First-principles data

Q: What does r2SCAN on r2SCAN+rVV10 geometries give for the reaction Si-CH3 + H2O → Si-OH + CH4 of one molecule with one Si-CH3 bond in amorphous Si36N22C28H54 (SiCN:H, [H] = 39 at.%) (one bond selected for low E_product, r = 1.85 Å, θ(Si–C–X) = 108°/110°/114°, nearest neighbors of attacked Si: 2 N and 2 C, of leaving C: 3 H and 1 Si) (remark: barely checked against measurements; the glass is a bond-switching model; probably about 0.2 eV too low, to judge by coupled cluster on molecules)?
A: The ΔE‡ (relative to the separated gas molecule and glass) is 2.72 eV and the barrier height from the molecule's lowest-energy configuration adjacent to the bond is 3.00 eV.

Q: What does rev-vdW-DF2//r2SCAN+rVV10 give for the reaction [C2H3O2]* + Hf(OtBu)4 → OtBu* + [C2H3O2]Hf(OtBu)3 (Hf(OtBu)4 = tetrakis(tert-butoxo)hafnium) at a full inhibitor layer of acetic acid (bound by AcOH + NH2* → C2H3O2* + NH3; 4.3 per nm²), less one molecule per cell, on a-Si3N4 slab terminated by NH2 (4.3 nm⁻²) and NH (4.3 nm⁻²) (surface cell area 1.16 nm²) (remark: not checked against measurements; an unconfirmed saddle; its edge-sharing tetrahedra may be unusually reactive; one patch of a glass that a learned potential made; the slab has a lower form)?
A: The saddle-point energy relative to the isolated reactants is 2.20 eV.

Task: estimate the HSE06-D3(BJ)//r2SCAN+rVV10 result for the reaction [C2H5O]* + HfCl4 → Cl* + [C2H5O]HfCl3 at a full inhibitor layer of ethanol (bound by EtOH + OH* → C2H5O* + H2O; 5.6 per nm²) on Cu2O(100) with 5.6 bridging OH per nm² (a model of copper's native oxide) (1.43 nm² cell) (remark: not checked against measurements; a higher saddle may lie on the way; an unconfirmed saddle).
Answer: saddle-point energy relative to the isolated reactants 0.32 eV and E_TS − E_IS, with the adsorbed state as initial state (IS) 0.78 eV

Task: estimate the optB88-vdW//r2SCAN+rVV10 result for the reaction O-[C3H9Si]* + HfCp2Cl2 → O-Hf(C5H5)2Cl* + [C3H9Si]Cl (HfCp2Cl2 = dichlorobis(cyclopentadienyl)hafnium) at a full inhibitor layer of (dimethylamino)trimethylsilane (bound by SiMe3(NMe2) + H* → SiC3H9* + C2H7N; 2.5 per nm²), less one molecule per cell, on amorphous HfO2 with 6.7 OH/nm² (surface cell area 1.19 nm²) (remark: not checked against measurements; one patch of a glass that a learned potential made).
Answer: saddle-point energy relative to the isolated reactants 1.53 eV, E_TS − E_IS, with the adsorbed state as initial state (IS) 2.84 eV, ΔE_r for forming the adsorbed products from the non-interacting reactants -0.97 eV and reaction energy from the separated reactants to the separated products -0.09 eV

Q: What does rev-vdW-DF2 on r2SCAN+rVV10 geometries give for the reaction Si-CH3 + H2O → Si-OH + CH4 of one molecule with one Si-CH3 bond in amorphous porous organosilicate (SiCOH) with a 2:3 molar ratio of methyl groups to silicon (Si27C18O45H54 structural model) (for one 1.84 Å Si–C bond selected for low transition-state energy, attacked Si coordinated by 3 O and 1 C, leaving C by 3 H and 1 Si, at 110°, 111° and 111° to the breaking bond) (remark: barely checked against measurements; the glass is a bond-switching model; probably about 0.2 eV too low, to judge by coupled cluster on molecules; includes a lasting rearrangement of the glass)?
A: The ΔE‡ (relative to the separated gas molecule and glass) is 1.56 eV.

Q: What does rev-vdW-DF2//r2SCAN+rVV10 give for the reaction HfCp2Cl2 → C10H9Cl2Hf* + H* (by C-H scission; HfCp2Cl2 = dichlorobis(cyclopentadienyl)hafnium) at a full inhibitor layer of acetylacetone (enol) (bound by Hacac → C5H7O2* + ½ H2; 2.7 per nm²) on bare W(110) (1.48 nm² cell) (remark: not checked against measurements)?
A: The saddle-point energy relative to the isolated reactants is 2.49 eV, the E_TS − E_IS, with the adsorbed state as initial state (IS) is 2.94 eV, the shift of the transition-state energy by the inhibitor, inhibited less uninhibited surface, each at its best site is 4.36 eV and the ΔE_r for forming the adsorbed products from the non-interacting reactants is 1.79 eV.

Task: estimate the PBE0-D3(BJ) on r2SCAN+rVV10 geometries result for the reaction Si-H + HF → Si-F + H2 of one molecule with one Si-H bond in a-SiC:H with 42 at.% H (modeled as Si40C44H60) (at one 1.49 Å bond selected for a low transition-state energy, attacked Si coordinated by H (1.49 Å) and three C (1.86, 1.90 and 1.92 Å), leaving H by 1 Si) (remark: barely checked against measurements; the glass is a bond-switching model; probably about 0.2 eV too low, to judge by coupled cluster on molecules).
Answer: ΔE‡ (relative to the separated gas molecule and glass) 0.95 eV and barrier height from the molecule's lowest-energy configuration adjacent to the bond 1.28 eV

Q: What does HSE06-D3(BJ)//r2SCAN+rVV10 give for the reaction [CH3O3S]* + MoO2Cl2 → Cl* + [CH3O3S]MoO2Cl at a full inhibitor layer of methanesulfonic acid (bound by MeSO3H + OH* → CH3SO3* + H2O; 3.6 per nm²), less one molecule per cell, on amorphous Al2O3 with 7.2 OH/nm² (surface cell area 1.11 nm²) (remark: not checked against measurements; one patch of a glass that a learned potential made; the slab has a lower form)?
A: The saddle-point energy relative to the isolated reactants is 0.44 eV, the E_TS − E_IS, with the adsorbed state as initial state (IS) is 1.80 eV, the ΔE_r for forming the adsorbed products from the non-interacting reactants is -0.84 eV and the reaction energy from the separated reactants to the separated products is 0.85 eV.

Q: What does rev-vdW-DF2//r2SCAN+rVV10 give for the reaction Hf(OtBu)4 → Hf(OtBu)3* + OtBu* (Hf(OtBu)4 = tetrakis(tert-butoxo)hafnium) at a full inhibitor layer of 3-hexyne (bound by hexyne → C6H9* + ½ H2; 3.2 per nm²) on bare Ru(0001) (1.57 nm² cell) (remark: not checked against measurements; from a constrained structure, not a true saddle; the inhibitors move aside, over an unknown barrier)?
A: The saddle-point energy relative to the isolated reactants is 4.78 eV, the E_TS − E_IS, with the adsorbed state as initial state (IS) is 5.63 eV and the shift of the transition-state energy by the inhibitor, inhibited less uninhibited surface, each at its best site is 6.44 eV.

Task: estimate the optB88-vdW//r2SCAN+rVV10 result for the reaction O-H* + MoCl5 → O-MoCl4* + HCl at a full inhibitor layer of 2,2,6,6-tetramethyl-3,5-heptanedione (enol) (bound by Hthd + OH* → C11H19O2* + H2O; 1.4 per nm²) on amorphous SiO2 with 4.1 OH/nm² (surface cell area 1.45 nm²) (remark: not checked against measurements; one patch of a glass that a learned potential made; the reference layer relaxed to a lower form; the slab has a lower form).
Answer: saddle-point energy relative to the isolated reactants 0.30 eV, E_TS − E_IS, with the adsorbed state as initial state (IS) 1.17 eV, shift of the transition-state energy by the inhibitor, inhibited less uninhibited surface, each at its best site 0.92 eV, ΔE_r for forming the adsorbed products from the non-interacting reactants 0.21 eV and reaction energy from the separated reactants to the separated products 0.35 eV

Q: What does rev-vdW-DF2//r2SCAN+rVV10 give for the reaction Ru(tmm)(CO)3 → Ru(tmm)(CO)2* + CO* (Ru(tmm)(CO)3 = tricarbonyl(trimethylenemethane)ruthenium) at a full inhibitor layer of trimethoxy(propyl)silane (bound by Si(nPr)(OMe)3 → SiC5H13O2* + CH3O*; 1.7 per nm²), less one molecule per cell, on bare TiN(100) (1.78 nm² cell) (remark: not checked against measurements)?
A: The saddle-point energy relative to the isolated reactants is -0.25 eV, the E_TS − E_IS, with the adsorbed state as initial state (IS) is 0.92 eV, the shift of the transition-state energy by the inhibitor, inhibited less uninhibited surface, each at its best site is 0.05 eV and the ΔE_r for forming the adsorbed products from the non-interacting reactants is -0.44 eV.

Q: What does r2SCAN+rVV10 give for the reaction Si-H + HF → Si-F + H2 of one molecule with one Si-H bond in amorphous Si46N32C26H28 (SiCN:H, [H] = 21 at.%) (at one 1.49 Å bond picked as typical, with the attacked Si bonded to H at 1.49, N at 1.87, C at 1.88 and C at 1.98 Å, and the leaving H to 1 Si) (remark: barely checked against measurements; the glass is a bond-switching model; this glass's gap and easiest reactions may be those of defects; probably about 0.2 eV too low, to judge by coupled cluster on molecules)?
A: The ΔE‡ (relative to the separated gas molecule and glass) is 1.09 eV and the barrier height from the molecule's lowest-energy configuration adjacent to the bond is 1.59 eV.

Q: What does r2SCAN+rVV10 give for the reaction Mo(CO)6 → Mo(CO)5* + CO* at a full inhibitor layer of butylphosphonic acid (bound by BuPO3H2 → PC4H10O3* + ½ H2; 5.9 per nm²) on Mo(110) (clean surface) (surface cell area 1.54 nm²) (remark: not checked against measurements; a surface atom is drawn up, over an unknown barrier; from a constrained structure, not a true saddle; the inhibitors move aside, over an unknown barrier)?
A: The saddle-point energy relative to the isolated reactants is 7.28 eV, the E_TS − E_IS, with the adsorbed state as initial state (IS) is 7.66 eV and the shift of the transition-state energy by the inhibitor, inhibited less uninhibited surface, each at its best site is 12.60 eV.

Q: What does rev-vdW-DF2//r2SCAN+rVV10 give for the reaction O-H* + MoO2(acac)2 → O-MoO(OH)(acac)2* (MoO2(acac)2 = bis(acetylacetonato)dioxomolybdenum) on amorphous TiO2 with 4.1 OH/nm² (surface cell area 1.46 nm²) (remark: r2SCAN+rVV10 missed its lab check on barriers; a higher saddle may lie on the way; a lower path may exist; one patch of a glass that a learned potential made)?
A: The saddle-point energy relative to the isolated reactants is -0.31 eV.

Q: What does rev-vdW-DF2 on r2SCAN+rVV10 geometries give for the reaction Si-N + H2S → Si-SH + H-N of one molecule with one Si-N bond in a-SiN:H with 20 at.% H (Si44N62H26 model) (arithmetic mean across 3 typical bonds) (remark: barely checked against measurements; the glass is a bond-switching model; probably about 0.2 eV too low, to judge by coupled cluster on molecules; many such bonds gave no path; at some sites the attacked bond doesn't fully break; at some sites it includes a lasting rearrangement of the glass; at some sites a higher saddle may lie on the way)?
A: The ΔE‡ (relative to the separated gas molecule and glass) is 2.71 eV.

Q: What does r2SCAN+rVV10 give for the reaction Si-Si + HF → Si-F + H-Si of one molecule with one Si-Si bond in non-crystalline SiOₓ of composition x = 1.75 (Si40O70 cell) (at one 2.35 Å bond picked for a low product, with the attacked Si bonded to 3 O and 1 Si, and the leaving Si to 3 O and 1 Si at angles of 106°, 111° and 113° to the bond) (remark: barely checked against measurements; the glass is a bond-switching model; other bonds change too; probably about 0.2 eV too low, to judge by coupled cluster on molecules)?
A: The ΔE‡ (relative to the separated gas molecule and glass) is 1.16 eV and the barrier height from the molecule's lowest-energy configuration adjacent to the bond is 1.67 eV.